Si substituting for Al at the Σ7 (321)[-111] symmetric tilt grain boundary in CsCl-type NiAl, 1.09 solute atoms per nm² / DFT-r2SCAN (remark: not checked against measurements) / ΔE_seg, most stable site, referenced to the like site in bulk NiAl (negative for binding) -0.53 eV